First-principles data

Within r²SCAN, LuZn12 (#139) is found to have a reflectance (450 nm) of 72 %, a reflectance (550 nm) of 66 %, a reflectance (633 nm) of 61 % and a reflectance (650 nm) of 60 %.

CeU2O6 (Immm) was studied in HSE, where its sizes of the largest moments within atomic spheres (U) equals 1.67 μB and its sizes of the largest moments within atomic spheres (Ce) equals 0.13 μB.

La5Cu4AuAl15 (I4mm) was studied in r²SCAN, where its reflectance (450 nm) equals 55 %, its reflectance (550 nm) equals 58 %, its reflectance (633 nm) equals 59 % and its reflectance (650 nm) equals 59 %.

TlGaTe2 (I4/mcm) was studied in r2SCAN+SOC, where its valence spin splitting equals 0.00 meV, its valence spin splitting coefficient α equals 0.00 eV Å, its conduction spin splitting equals 0.00 meV and its conduction spin splitting coefficient α equals 0.00 eV Å.

Within r2SCAN+rVV10, La2Sc2Bi2P (#139) is found to have a quadrupole coupling size (Sc) of 50.7 MHz, a highest NQR line (Sc) of 10.8 MHz, a field gradient Vzz (Bi) of -3.13 ×10²¹ V/m², a field gradient's asymmetry (Bi) of 0.00, a quadrupole coupling size (Bi) of 32.0 MHz and a highest NQR line (Bi) of 5.33 MHz.

Within r²SCAN, MnPd6Cu2 (#12) is found to have a nearest neighbours (Mn–Pd) of 2.62 Å and a nearest neighbours (Pd–Cu) of 2.67 Å.

Within r²SCAN, La2Pd4ZnGa3 (#115) is found to have a permittivity at 633 nm (ε1) of -7.2 and a permittivity at 633 nm (ε2) of 14.

Within r²SCAN, Ca4Cr7Al51 (#164) is found to have a shear modulus of 57.2 GPa, a Young's modulus of 139 GPa, a Poisson ratio of 0.21, a density of 3.07 g/cm³, a hydrostatic bulk modulus of 80.9 GPa and a universal anisotropy index of 0.02.

Within r²SCAN, MoPd5Cu4 (#123) is found to have an interband ε2 (3 eV) of 13 and an interband ε2 (5 eV) of 6.7.

VZn3 (#123) was studied in r²SCAN, where its shear modulus equals 70.0 GPa, its Young's modulus equals 172 GPa, its Poisson ratio equals 0.23, its density equals 7.38 g/cm³, its hydrostatic bulk modulus equals 103 GPa and its universal anisotropy index equals 0.82.

BaYCuSeS2 (#63) was studied in r²SCAN, where its r2SCAN gap without the coupling equals 1.35 eV.

MgCuZn (#74) was studied in r²SCAN, where its mean Bader basin volume (Mg) equals 6.3 Å³, its mean Bader basin volume (Cu) equals 19.2 Å³ and its mean Bader basin volume (Zn) equals 19.0 Å³.

SrMn5As3 (#63) was studied in r²SCAN, where its largest spin moment within a sphere equals 3.70 μB and its best other order less best altermagnet equals -75 meV per magnetic atom.

Within r²SCAN, Li4NpO5 (#87) is found to have a net magnetic moment of 0.00 μB per atom.

Within r2SCAN+U, Ca2EuBi2 (#164) is found to have a Curie Weiss temperature of -5.7 K.

Within r²SCAN, Ag3CuF6 (#14) is found to have a bulk modulus of 77 GPa.